- Co1 Hf1 Mn1 Si2 in I-4m2, #119: MACE-MPA-0 (machine-learned potential) (remark: doubtful: it relaxed to a cell whose proportions differ from the given one's by over 8%) minimum optical phonon frequency ω<sub>min</sub> at the Γ point (imaginary modes negative) 102.8 cm⁻¹
- Al4 Fe1 Mn4 Ni4 Ru3 in P-43m, #215, fixed Mn<sub>4</sub>FeRu<sub>3</sub>Ni<sub>4</sub>Ga<sub>4</sub> cell: r2SCAN meta-GGA average distance from each atom to its closest neighbor 2.508 Å, average of the 14 shortest interatomic distances from the Al site 2.699 Å
- Au1 Cl3 in P2<sub>1</sub>/c, #14, at 2 GPa: TASK theoretical energy band gap 1.53 eV
- Au3 Lu2 Y1 in P4/mmm, #123, fixed YSc<sub>2</sub>Au<sub>3</sub> cell: OFR2 power reflection coefficient at 589 nm 61.11 %, optical constant n at 589 nm 1.079, absorption index k at 589 nm 2.603, optical constant n at 193 nm 1.895, absorption index k at 193 nm 2.127
- Ni2 Sc1 Zn1 in P4/mmm, #123: HSE06 hybrid DFT theoretical energy band gap 0.00 eV
- C1 Ge7 Si2 in R3m, #160: DFT-LDA density of states within about 0.2 eV of the Fermi energy 0.076 states/eV per atom
- As1 Te1 in Fm-3m, #225: PET-OMat-S (machine-learned potential) atomic volume 26.0 Å^3/atom
- Sc2Se3 in Immm: HSE06 hybrid DFT theoretical energy band gap 1.32 eV [lab value: Sc2Se3 (Fddd): band gap 2.13 eV]
- As2 Au1 K5 in R-3m, #166: MACE-MPA-0 (machine-learned potential) bulk modulus B 18 GPa
- Mg2 Sn1 Te4 in I-42m, #121: HSE06 hybrid DFT atomic volume 36.5 Å^3/atom
- C<sub>6</sub>H<sub>5</sub>ClN<sub>2</sub> in P-1, #2, at 6 GPa: HSE06+D3(BJ) theoretical energy band gap 3.18 eV
- Co1 Ni2 Sn1 in F-43m, #216: r2SCAN meta-GGA net magnetization 0.56 μ_B/atom
- Hf1 O5 Se1 Zr1 in Pm, #6: r2SCAN+D3(BJ) (remark: doubtful) m<sub>h</sub>* (harmonic average over directions) 0.665 m₀
- C<sub>8</sub>H<sub>18</sub>N<sub>2</sub>O<sub>4</sub> in C2/m, #12, at 4.5 GPa: r2SCAN+D3(BJ) theoretical E<sub>g</sub>^dir 5.109 eV
- Ca1 Cs1 I1 O6 Sr1 in R3, #146: DFT-LDA theoretical E<sub>g</sub>^dir 2.543 eV
- Ca1 O6 Pb1 Te1 in P312, #149: GGA-PBEsol ΔE<sub>f</sub> -1.59 eV/atom
- Ga2 In4 Se3 Te3 in P3m1, #156, (0001) plane strained biaxially by -2.4%: HSE06+D3 lattice strain Δd/d<sub>0</sub> of the (0001) planes 1.628 %
- Zn1 Zr5 in P4/mmm, #123: r2SCAN meta-GGA density of states within about 0.2 eV of the Fermi energy 1.222 states/eV per atom, isotropic shear modulus μ (Hill approximation) 36.16 GPa, polycrystalline Young's modulus (Hill) 96.24 GPa, stiffness matrix element C11 141.8 GPa, stiffness matrix element C12 54.48 GPa, stiffness matrix element C13 87.11 GPa
- ordered Cd<sub>0.8</sub>Hg<sub>0.2</sub>O in C2/m, #12, (001) plane strained biaxially by +3.6%: SevenNet-0 (machine-learned potential) atomic volume 14.4 Å^3/atom
- Pd1 Si2 Ta2 in P4/mbm, #127: WC density of states within about 0.2 eV of the Fermi energy 0.505 states/eV per atom
- Co1 Cu2 Ni4 in C2/m, #12: r2SCAN meta-GGA ΔE<sub>f</sub> 0.04 eV/atom
- Hf4PtPd in P4/mmm: MACE-MPA-0 (machine-learned potential) atomic volume 19.4 Å^3/atom
- Al1 As2 In5 P4 in P3m1, #156, (11-20) plane strained biaxially by +2%: GFN1-xTB (tight binding) total energy per atom referenced to zero strain 6.526 meV atom⁻¹, mean biaxial stress (tension positive) 2.035 GPa
- B1 Hf2 Mn6 in Fm-3m, #225: PET-OMat-S (machine-learned potential) isotropic aggregate V<sub>P</sub> 4.392 km s⁻¹, polycrystalline transverse sound velocity 2.056 km s⁻¹, θ<sub>D</sub> from the mean sound velocity 292.9 K
- Ag2 Au4 Ga1 In1 Mg4 in P2/m, #10: r2SCAN meta-GGA atomic volume 17.9 Å^3/atom
- W2MoCo2Ni7 in C2/m, -3% biaxial strain in the (010) plane: r2SCAN meta-GGA atomic volume 11.2 Å^3/atom
- Br2 Cl4 K2 Mn1 in I4/mmm, #139, -1.2% [001] uniaxial strain: DFT-LDA theoretical energy band gap 0.65 eV
- spinel MgNi<sub>2</sub>O<sub>4</sub>: r2SCAN meta-GGA net magnetization 0.29 μ_B/atom
- In3P2Sb in I4/mmm, at 3 GPa: GGA-PBEsol density of states within about 0.2 eV of the Fermi energy 0.480 states/eV per atom
- At1 Ba1 Li1 O6 Sr1 in F-43m, #216: HSE06 hybrid DFT ΔE<sub>f</sub> -1.76 eV/atom
- Cd2 Hg2 S1 Te3 in P1, #1: r2SCAN+D3(BJ) (remark: doubtful: the gap is so narrow that the bands may be inverted) m<sub>h</sub>* (harmonic average over directions) 0.085 m₀
- Ca2LuRuO6 in P4/mmm: GGA-PBEsol density of states within about 0.2 eV of the Fermi energy 0.384 states/eV per atom, maximum atom-resolved spin moment 1.639 μB